With DD-PBE0 on HSE06 geometries, we obtain for the Zr$_{Hf}$–F$_{O}$ pair in o-HfO$_2$ (space group Pca2$_1$) (charge 0, spin 1/2, on the O site with 3 Hf at a mean 2.10 Å, about C1 symmetry, nucleus: Zr with 6 O at 2.10 to 2.38 Å and 1 F at 2.21 Å, part of the defect and with the most spin) (remark: hardly checked against measurements for such a metal; the electron may be partly the host's own; the orbital term is left out, and may be large; the isotropic part lacks core polarization) an anisotropic component (A∥ − A$_{iso}$)/2 of the ⁹¹Zr hyperfine tensor of -14.5 MHz.
With PBEsol, we obtain for the band of the Si-O stretch of OH bonded to Si (mixed with the bend of OH bonded to Si; motion of the slab's own bonds; 9 modes per cell) at the reacting site before the step O-H* + Si(nPr)(OMe)3 → O-Si(nPr)(OMe)2* + MeOH on OH-terminated α-cristobalite SiO$_2$(101) with 4.9 single Si-OH groups per nm² (1.6 nm² cell) an average length of the stretching bonds of 1.641 angstrom.